- yttrium platinum sulfide Y₅PtS₄ (I4/mmm, no. 139): r²SCAN unit cell dimension a 3.939 Å, c 28.35 Å, crystal density 5.795 g/cm³, average nearest-neighbour interatomic distance 2.780 Å, shortest interatomic distance d_min 2.774 Å
- Au₂SiO₃ (Cc, no. 9): GW (G0W0 from PBEsol) calculated VBM–CBM gap 2.2 eV
- Ta₃W₃C₂N₄ (P3m1, no. 156), W-site vanadium (site 2 of 3), V doping level: 8.33%: r²SCAN average DOS within approximately ±0.4 eV of the Fermi level 0.131 states/eV per atom
- platinum boride Pt₃B (P6₃22, no. 182), point defect P_B, site fraction 1/6: r²SCAN (remark: doubtful) substitution energy E_sub 0.0 eV
- indium gallium phosphide In₅Ga₂P₇ (R3m, no. 160), point defect Ge_Ga (site 2 of 2), site fraction 1/6: AK13 (remark: doubtful: the moment doesn't fit the electron count, so bands are partly filled on this k-mesh) total spin magnetic moment of the cell 0.879 Bohr magnetons, maximum local spin moment 0.135 Bohr magnetons
- AgBSe₂(110) surface (I-42d, no. 122), film 4.0 angstroms in thickness: r²SCAN specific surface energy 0.2 J/m2
- cesium platinum oxide Cs₃PtO₄ (I4/mmm, no. 139), (100) surface, film 10.1 angstroms in thickness: SOGGA electron work function 4.1 eV
- cadmium zinc sulfide Cd₃ZnS₄ (P3m1, no. 156), point defect Cu_Zn (site 1 of 2), site fraction 1/6: PBEsol+DMFT highest long-lived on-site d-electron moment in the paramagnetic (PM) phase 0.006 Bohr magnetons, maximum instantaneous local moment of a d shell 0.159 Bohr magnetons